Calculated properties

HISS run on arsenic vacancy near the interface between Al₂O₃ and In-terminated InAs(001), 8.2 Å into the InAs from interface 2, the lower cation-terminated (001) face of InAs against Al2O3, at a site bonded to 4 In (remark: one site in one model; one charge is only metastable; includes a wider rearrangement of the stack; a charge may be bound only by the small cell; the same calculation in HSE06 missed its lab check) finished: thermodynamic charge transition level ε(-2/-3) referenced to the InAs valence band maximum = 1.43 eV
DFT-HSE06 run on rhombohedral lanthanum aluminate (space group No. 167), calcium atom occupying a lanthanum lattice site (CaLa), ground-state structure at each charge state q (remark: rough, as the host's stress is far from linear; the supercell may bias an open shell's anisotropy; not checked against measurements) finished: sensitivity of the defect formation energy to biaxial tensile strain in the (001) plane, charge state +1, electron chemical potential at the VBM = -6 meV/%, lowest slope of formation energy vs. tensile strain among defect orientations, uniaxial stress along [100], charge +1, Fermi level at the valence band maximum = -68 meV/%, maximum strain derivative of the defect formation energy over orientations, uniaxial tension along [100], charge state +1, Fermi level at the VBM = 32 meV/%
DFT-r2SCAN run on amorphous In-Zn oxide (In:Zn = 1:5), O atom (bonded to 2 In and 2 Zn; 3.32 Å from the defect) at an O vacancy holding one H (charge +1; as H on metal; the missing O was bonded to 4 Zn; nearest metals Zn at 1.9 Å, Zn at 2.0 Å, Zn at 2.2 Å, Zn at 2.3 Å and Zn at 2.7 Å) (remark: such values missed their lab check; a learned potential made the glass) finished: ¹⁷O quadrupole coupling constant (C_Q) = -2.46 MHz, electric field gradient asymmetry parameter = 0.45
ωB97M-V without VV10//ωB97X-D3(BJ) run on gaseous SbCl3(OMe2), name: trichloro(dimethyl ether)antimony (remark: not checked against measurements) finished: isotropic static electronic polarizability = 17.4 Å3
DFT-r2SCAN run on cubic tantalum carbide (space group No. 225), vacancy-mediated iridium diffusion, Ta sublattice, paired with V_Ta, rich limits at the elemental references or the onset of spontaneous vacancy formation, other compounds not considered (remark: this method missed its lab check; diffusion in real samples may be far faster) finished: activation energy of diffusion with equilibrium vacancies, Ta-rich = 6.91 eV, activation energy of diffusion with equilibrium vacancies, C-rich = 6.28 eV
LAK on r2SCAN geometries run on amorphous oxide of Ga and Zn in the atomic ratio 1:1, O atom (bonded to 2 Ga and 2 Zn; 3.04 Å from the defect) at interstitial H (charge -1; as H on metal; nearest metals Ga at 1.6 Å, Zn at 2.1 Å, Ga at 2.9 Å, Zn at 3.0 Å and Zn at 3.3 Å) (remark: such values missed their lab check; a learned potential made the glass; usually not the lowest form at this charge) finished: ¹⁷O quadrupole coupling constant (C_Q) = 2.60 MHz
DFT-r2SCAN run on beta-gallium oxide, sulfur–sulfur defect pair (SO–SO), charge +2, on the O site with 3 Ga at 1.84 to 1.94 Å, atom: Ga with 3 O at 1.80 to 1.83 Å and 1 S at 2.27 Å, 2.3 Å from the defect finished: ground-state Bader charge of Ga = 1.81 e, Ga Bader charge variation ΔQ with respect to the perfect lattice = -0.10 e
LAK on r2SCAN geometries run on amorphous InGaZnO4 of low density (4.75 g/cm³), O atom (bonded to 2 In and 1 Ga; 3.39 Å from the defect) at an O vacancy (charge 0; the missing O was bonded to 2 In and 1 Ga; nearest metals Ga at 1.4 Å, In at 2.0 Å, In at 2.0 Å, Ga at 3.1 Å and Zn at 3.1 Å) (remark: such values missed their lab check; a learned potential made the glass) finished: ¹⁷O quadrupole coupling constant (C_Q) = 4.05 MHz
RPBE//r2SCAN+rVV10 run on clean GaP(110) surface, etch step *Ga + *PH2 + HBr(g) → *Ga-Br + PH3(g) (HBr turning PH2 into PH3; once the site has reacted with 2 HBr), periodic surface cell, 1.25 nm² in area (remark: not checked against measurements; a better way to the gas may need less; a higher saddle may lie on the way; the saddle covers only a later part of the step) finished: overall energy barrier, desorption included (largest energy rise from any state to any later state) = 0.81 eV
DLPNO-CCSD(T)/CBS//B3LYP-D4 plus ωB97M-V/SMD solvation run on the aqueous cleavage of the Si-O bond of SiF3-OSiH3 (a cluster model of SiO2) by acid hydrolysis with H3O⁺, 1 further explicit water, etchant at 1 mol/L, associative path (remark: this method missed its lab check; a structure keeps a stray imaginary mode; with so few waters the separated reactants lie too high, so the etchant seems too reactive) finished: Gibbs energy ΔG of the 2nd intermediate (addition complex) relative to the infinitely separated reactants at 25 °C = 81.3 kJ/mol
DFT-r2SCAN run on In-Ga-Zn oxide (amorphous, 1:4:1 metal atomic ratio), O atom (neighbours Ga at 1.88 Å (which has 4 O), Ga at 1.92 Å (4 O), Ga at 1.95 Å (5 O); 2.45 Å from the defect) at an O vacancy holding one H (charge -1; as H on metal; the missing O was bonded to 2 Ga and 1 Zn; nearest metals Ga at 1.3 Å, Ga at 1.7 Å, Zn at 2.1 Å, Ga at 3.0 Å and Ga at 3.5 Å) (remark: such values missed their lab check; a learned potential made the glass; metals trap two of the electrons, and in HSE06 such forms are almost never as stable as charge +1) finished: ¹⁷O quadrupole coupling constant (C_Q) = 5.91 MHz, electric field gradient asymmetry parameter = 0.35
r2SCAN+rVV10 on rescaled r2SCAN geometries run on TiSi2 (space group Cmcm), I migration by the interstitial mechanism, at rest I takes a site of Si and pushes that atom out (remark: not checked against measurements; the lowest interstitial has a host atom off its site, which may take a high barrier to reach; the small cell strains the interstitial, raising its energy; the small cell strains the saddle, raising its energy; a lower path may have been missed; reaching this path from the most stable site may cost more) finished: activation barrier for 3D migration neglecting zero-point vibrational energy = 3.39 eV, ZPE-corrected 3D migration barrier (ZPE from r2SCAN) = 3.39 eV
PBEsol ΔSCF on r2SCAN+rVV10 geometries run on clean (111) surface of iridium, N atom (in C9H17N2Zr; bonded to 2 C and Zr, and to Ir of the surface; one of 2 alike) of reacted ZrCp(NMe2)3 (split into C9H17N2Zr (on Ir) and C2H6N (on Ir)), at a coverage of 0.98/nm² (remark: not checked against measurements; other products may be lower) finished: core-level N 1s binding-energy shift (relative to N bonded to 2 C and Zr in gaseous ZrCp(NMe2)3, a mean over 3 such atoms, after adding the adsorbate-free surface's work function) = 1.48 eV
DFT-r2SCAN run on diamond cubic Si (space group Fd-3m), S on Si's site next to a vacancy of Si, in its lowest form at each charge (remark: the spin is unsure; one charge would lose its carrier to a band) finished: (0/-) thermodynamic transition level above the valence band edge = 0.80 eV, pressure dependence of the (0/-1) level above E_V, d(E_T − E_V)/dP = 22 meV/GPa, pressure coefficient of the energy separation from the (0/-1) level up to the CBM = -40 meV/GPa
r2SCAN on HSE06 geometries run on monoclinic hafnium oxide (space group No. 14), sulfur–vacancy defect pair (SO–VO), charge -1, spin 1/2, on the O site with 3 Hf at a mean 2.08 Å and the O site with 3 Hf at a mean 2.08 Å, about C1 symmetry, nucleus: Hf with 6 O at 2.03 to 2.30 Å and 1 S at 3.32 Å, 3.87 Å from the atom with the most spin (remark: hardly checked against measurements for such a metal; this charge is never the stable one; the orbital term is left out, and may be large; the isotropic part lacks core polarization) finished: A_iso(¹⁷⁷Hf) = -26.7 MHz, ¹⁷⁷Hf anisotropic hyperfine parameter b (A∥ = a + 2b) = -1.01 MHz
LC-ωPBE-D3(BJ)/SMD//B3LYP-D4 with no outer waters run on aqueous conversion of [Mn(C2H5O7P2)(H2O)4]⁻ (octahedral, sextet, ligand bound by 2 phosphoryl O, protonated at alcohol O and phosphoryl O) to [Mn(C2H5O7P2)(H2O)2]⁻ (square pyramidal, sextet, ligand bound by 3 phosphoryl O, protonated at alcohol O and phosphoryl O), balanced by liquid water; ligand, in any protonation state: 1-hydroxyethane-1,1-diphosphonate (remark: not checked against measurements) finished: standard Gibbs free energy change at 25 °C = 4.8 kJ/mol
DFT (LDA) run on ZnS (wurtzite), Ca content 41.7% of cation sites, zero pressure, one Zn₂₈Ca₂₀S₄₈ SQS, single-domain state (remark: not checked against measurements) finished: C11 = 56 GPa, C12 = 40 GPa, C13 = 38 GPa, C33 = 56 GPa, C44 = 17 GPa
r2SCAN+rVV10//rev-vdW-DF2 run on surface decomposition of SiBrI* to SiBr* + I* on the Si termination of Mo₅Si₃(110) (remark: not checked against measurements) finished: Δ_rE for separately adsorbed species = -0.68 eV
DFT-r2SCAN run on chlorine-doped ZnTe (F-43m) with a dopant concentration of 5.6×10²⁰ atoms/cm³ (3.12% of the tellurium replaced), periodic dopants (q = 0), undoped r2SCAN+rVV10 cell (remark: not checked against measurements) finished: average linear lattice expansion if the cell were free to relax = -0.024 %, lattice strain Δa/a_0 normalised by the number of dopant atoms per unit volume = -0.42 Å3, calculated shift in band-gap energy when only the dopants' lattice strain is included = 0.004 eV
LAK on r2SCAN geometries run on amorphous oxide of In and Ga in the atomic ratio 1:5, O atom (bonded to 2 In and 2 Ga; 3.39 Å from the defect) at an O vacancy holding one H (charge -1; as H on metal; the missing O was bonded to 1 In and 2 Ga; nearest metals Ga at 1.7 Å, In at 1.8 Å, Ga at 2.2 Å, Ga at 3.2 Å and Ga at 3.3 Å) (remark: such values missed their lab check; a learned potential made the glass; metals trap two of the electrons, and in HSE06 such forms are almost never as stable as charge +1) finished: ¹⁷O quadrupole coupling constant (C_Q) = 2.06 MHz
r2SCAN-D4//ωB97X-D3(BJ) run on the reactant complex of the gas-phase protolysis Rh(CH3O)Cl2 + CH3OH → Rh(CH3O)2Cl + HCl, singlet (remark: not checked against measurements) finished: ΔH_298 with respect to the isolated reactants = -77.5 kJ/mol
r2SCAN+rVV10 run on ZrSiO₄ in non-crystalline form, one H2 molecule, at one cell's bottleneck, in a ring of 3 Zr, 3 Si and 6 O atoms, centred 1.27 Å from the nearest atom of the undisturbed glass, closest contact H to O 1.94 Å, at the transition state (remark: a learned potential made the glass; bonds of the glass change) finished: QTAIM charge of the molecule = -0.03 e, internuclear distance of the molecule's bond = 0.746 angstrom, maximum atomic displacement of the glass = 1.32 angstrom, strain energy E_strain of the host glass = 1.00 eV, strain energy remaining after removal of the gas = 0.43 eV
optB88-vdW//rev-vdW-DF2 run on WF6 adsorbed on Si-terminated tetragonal WSi2(112) precovered with 4.8 I per nm², 1.24 nm² cell (remark: the same calculation in rev-vdW-DF2 missed its lab check on clean surfaces; it binds differently on the clean surface) finished: adsorption energy penalty vs. the clean surface (positive = weaker binding) = 0.79 eV
RPBE at r2SCAN's lattice run on zinc blende gallium arsenide (space group No. 216), zinc–lithium defect pair (Zn_Ga–Liᵢ), charge 0, C2v symmetry, local vibrational mode: the 2nd highest of 3 finished: harmonic wavenumber for a supercell of 64 lattice sites with single-k-point sampling = 386 1/cm